Computed values

Within r2SCAN, a Si vacancy with added 4 H near the interface of SiO2 on the polar faces of 4H-SiC (0.7 Å into the 4H-SiC from interface 1, the Si face, (0001), of 4H-SiC against SiO2) (remark: one site in one model; a metastable level in HSE06; a broken-symmetry spin state; its depth differs with its charge; the same calculation in HSE06 missed its lab check) is found to have a thermodynamic transition level ε(+2/+1) relative to the 4H-SiC valence band maximum of 0.51 eV.
an extra carbon atom in an interstitial position near the Al2O3/SiC(0001) boundary (4H polytype) (0.5 Å into the amorphous Al2O3 from interface 2, the C face, (000-1), of 4H-SiC against Al2O3, bonded to 1 C + 3 Si at charge +2, bonded to 2 Al + 1 C + 1 Si at charge -4) was studied in r2SCAN (remark: one site in one model; includes a wider rearrangement of the stack; its depth differs with its charge; the same calculation in HSE06 missed its lab check), where its thermodynamic transition level ε(+2/0) relative to the 4H-SiC valence band maximum equals 0.47 eV.